DFT results

We ran r2SCAN+rVV10 on Fe2NbIn in Fm-3m and found that its maximum local moment m_max is 2.48 μ_B, its magnetisation μ0M is 0.00 T, its spin polarization ratio at the Fermi energy (absolute value) is 0.0 % and its energy of the lowest non-ferromagnetic order relative to the ferromagnetic state is -170 meV per magnetic atom.
When tetragonal PdAg2Hg in #123 is calculated with DFT (PBEsol), the mass density is 12.93 g cm⁻³ and the N(EF) is 0.25 per eV per atom.
When tetragonal Zr3C2N in #139 is calculated with r2SCAN meta-GGA, the calculated band-gap energy is 0.0 eV.
When hexagonal BaTl3 in #194 is calculated with r2SCAN+rVV10, the transport spin polarisation Pt (negative for minority spin) is 0.0 %, the r.m.s. velocity on the Fermi surface is 6.26 10⁵ m/s, the lowest plasma frequency ωp along any direction is 3.38 eV, the resistivity × mean free path (ρλ) is 20.9 10⁻¹⁶ Ω m², the best-axis resistivity scaling figure of merit ρ0 × λ is 14.7 10⁻¹⁶ Ω m² and the worst-axis ρλ product is 26.6 10⁻¹⁶ Ω m².
When KNaAl2S4 in I-4 is calculated with r2SCAN, of the electrons alone, at long wavelengths, the n_max − n_min is 0.041 and the refractive index (RI) is 1.953.
When orthorhombic LiMgPt2 in #44 is calculated with r2SCAN meta-GGA, the mass density is 11.86 g cm⁻³ and the N(EF) is 0.408 per eV per atom.
When orthorhombic BaVO3F in #62 is calculated with r2SCAN meta-GGA, the maximum phonon frequency ω_max at the Gamma point (no NAC) is 950 cm^-1, the dominant Raman peak position (120–400 cm⁻¹ window) is 290 cm^-1, the dS/dΩ of the strongest Raman line within 120–400 cm⁻¹ is 269.8 10⁻⁹ per cm and steradian, the total Raman dS/dΩ (non-LO modes, 120–400 cm⁻¹) is 987.6 10⁻⁹ per cm and steradian and the integrated intensity of the strongest Raman peak between 120 and 400 cm⁻¹ relative to the whole spectrum is 6 %.
When orthorhombic K2PtBi2 in #63 is calculated with r2SCAN+rVV10, the E_f is -0.4 eV atom⁻¹.
When orthorhombic PdSn4 in #68 is calculated with r2SCAN meta-GGA, the flat-surface solar absorptance is 28 %, the −Re(ε)/Im(ε) at a wavelength of 532 nm is 0.64, the reflectance at 532 nm is 72 %, the visible light transmittance of a film 10 nm thick is 12 %, the absolute reflectance anisotropy between polarizations at 532 nm is 8 points and the principal plasma energy ratio ħω_p,mid/ħω_p,max is 0.99.
When rhombohedral Pb2ZnTeO6 in #148 is calculated with r2SCAN meta-GGA (remark: without LO-TO splitting), the maximum zone-center phonon frequency (no LO-TO splitting) is 711 cm^-1.
We ran GW (G0W0@r2SCAN) on monoclinic K2Be2TeS4 in #12 (start: r²SCAN) and found that its calculated band-gap energy is 3.2 eV.
When monoclinic RbYSnF6 in #11 is calculated with r2SCAN meta-GGA, the E_f is -3.4 eV atom⁻¹.
We ran r2SCAN with spin-orbit coupling on monoclinic CaSi2H4I2 in #12 and found that its spin splitting at the top of the valence band with the r2SCAN meta-GGA is 0.000 meV, its r2SCAN-calculated Rashba SOC parameter α of the VB edge is 0.00 eV Å, its conduction-band-edge spin splitting calculated with r²SCAN is 0.000 meV, its αR (CBM, r2SCAN) is 0.00 eV Å and its r2SCAN VBM valley splitting is 0.000 meV.
When orthorhombic KNaTeS2 in #36 is calculated with G0W0@r2SCAN, the smallest direct energy gap from single-shot GW with r²SCAN orbitals and eigenvalues is 2.31 eV and the difference between the direct and fundamental band gaps (G0W0 from r2SCAN) is 0.16 eV.
We ran r2SCAN meta-GGA on KTl(CN)4 in Cmmm (remark: without LO-TO splitting) and found that its maximum zone-center phonon frequency (no LO-TO splitting) is 2282 cm^-1.
We ran r2SCAN meta-GGA on rhombohedral NaWSbO6 in #146 and found that its net magnetic moment μ is 0.0 Bohr magnetons per atom.